Calculated properties

Crystal; Case; Method; Remark; Switching-induced shift of the electron injection barrier (P away from minus toward the electrode) [eV]
zero-bias junction of w-Al0.67Sc0.33N(0001) with Ti-terminated TiN(111) on both sides; 8 cation planes thick, ordered alloy with zigzag chains of the rarer cation, rock-salt TiN strained to fit the film, single domain, with Si in place of all the outermost cations at its top interface, at the bottom electrode; TASK on r²SCAN+rVV10 geometries; "the same calculation in r2SCAN+rVV10 missed its lab check; the electrode is strained by up to 5.6%; an interface reacted; carriers spilled into the film in r2SCAN+rVV10, so barriers and fields reflect a pinned band edge, not the interface; includes any change in the interface's bonding"; -1.32